Calculated properties

Crystal & Space group & System & Functional & Remark & Result \\
\hline
beta-MgCl$_2$ & P$\bar{3}$m1, trigonal & S on the Cl site, (0001)-oriented, in-plane biaxial strain of +1%, 1 of 36 sites doped & rVV10 & - & ΔE$_{sub}$ 3.0 eV \\
WMoN & R3m & (11-20) surface, 5.7 Å film & GGA-PBEsol & - & D(E) averaged from about 0.2 eV below to about 0.2 eV above E$_F$ 0.692 states/eV per atom \\
MnP-type PdGe & Pnma, orthorhombic & - & GGA-PBEsol & doubtful: it includes the strain energy of another functional's geometry & enthalpy of formation -0.5 eV per atom \\
orthorhombic ordered W$_{0.5}$Mo$_{0.5}$Te$_2$ & Pmma, orthorhombic & 2D sheet, layer number N = 1 & rSCAN & - & E$_{vac}$ − E$_{VBM}$ 5.0 eV \\